Calculated properties

Calculations on a self-supporting film (orientation (101), thickness 0.83 nm) of Al3Zr (space group I4/mmm) (D0₂₃ structure, symmetric Al-terminated slab of 17 layers, cut 0.49 Å above the next Al atomic plane) with r²SCAN yield an optimized spacing between layers 1 and 2, counted from the top surface of 0.536 angstrom, an optimized spacing between layers 2 and 3, counted from the top surface of 0.455 angstrom and an optimized spacing between layers 3 and 4, counted from the top surface of 0.330 angstrom.
With r²SCAN, we obtain for a self-supporting film (orientation (0001), thickness 3.02 nm) of MoP (space group P-6m2) (19-atomic-layer slab, Mo termination on both surfaces, ordered N overlayer adsorbed on the upper one at a coverage of 5.5 atoms/nm²) an optimized spacing between layers 1 and 2, counted from the top surface of 1.578 angstrom, an optimized spacing between layers 2 and 3, counted from the top surface of 1.590 angstrom and an optimized spacing between layers 3 and 4, counted from the top surface of 1.594 angstrom.
With r²SCAN, we obtain for a self-supporting film (orientation (111), thickness 1.19 nm) of Au (space group Fm-3m) (5-atomic-layer slab, ordered N adsorption on the top side at a coverage of 6.8 × 10¹⁴ atoms/cm²) (remark: the adsorbed layer is unstable against desorbing as molecules) an optimized spacing between layers 1 and 2, counted from the top surface of 2.447 angstrom, an optimized spacing between layers 2 and 3, counted from the top surface of 2.373 angstrom and an optimized spacing between layers 3 and 4, counted from the top surface of 2.371 angstrom.
Calculations on a self-supporting film (orientation (112), thickness 1.13 nm) of NbAs (space group I41md) (thickness: 10 atomic layers, termination: asymmetric (Nb on top), adsorbate: F (ordered, top side only), coverage: 3.2 atoms/nm²) with r²SCAN (remark: magnetic here, unlike the bulk, perhaps spuriously) yield an optimized spacing between layers 1 and 2, counted from the top surface of 0.110 angstrom, an optimized spacing between layers 2 and 3, counted from the top surface of 1.997 angstrom and an optimized spacing between layers 3 and 4, counted from the top surface of 0.426 angstrom.
With r²SCAN, we obtain for a self-supporting film (orientation (100), thickness 1.67 nm) of PtAl2 (space group Fm-3m) (11 atomic layers, symmetric Al termination) an optimized spacing between layers 1 and 2, counted from the top surface of 1.306 angstrom, an optimized spacing between layers 2 and 3, counted from the top surface of 1.559 angstrom and an optimized spacing between layers 3 and 4, counted from the top surface of 1.472 angstrom.